Computed values

CaAu [Cmcm, No. 63]
functional: r2SCAN
resistivity temperature coefficient α at 300 K: 0.35 % per K
77 K resistivity: 3.1 μΩ·cm
8 nm wire resistivity at 300 K along the best of three axes: 18 μΩ·cm
current-weighted average electron MFP ⟨ℓ⟩ at 300 K: 11 nm
Drude momentum relaxation time at 300 K: 14 fs
electronic heat conductivity λe at 300 K by the Wiedemann–Franz–Lorenz law: 49 W m⁻¹ K⁻¹

L12 TiPt3 [Pm-3m, No. 221], electrons
functional: r²SCAN+SOC
remark: The undoped crystal's own electrons and holes change the coefficient by 10 μV/K or more up to 10²¹ per cm³ at 300 K, up to 10²¹ at 600 K and up to 10²¹ at 900 K, and the second set's often at heavier doping and lower temperature too. Those values hang on the overlap, and on giving electrons and holes the same relaxation time. HSE06 gives these bands no gap
thermopower at 900 K for a doping level of 1e+18 cm⁻³: -20 uV/K
thermopower at 900 K for a doping level of 1e+19 cm⁻³: -20 uV/K
thermopower at 900 K for a doping level of 1e+20 cm⁻³: -21 uV/K
thermopower at 900 K for a doping level of 1e+21 cm⁻³: -34 uV/K